Computed values

We ran rev-vdW-DF2 on an ordered monolayer of the carboxylic acid C13H10O2 (R-COOH → RCOO* + ½ H2, R = biphenyl-4-yl) on bare Ni(111) surface (molecules packed at 3.85 per nm², 2 to a cell) (remark: this kind of calculation missed its lab check; such tilts were far too large) and found that its average tail tilt angle from the surface normal is 29 deg.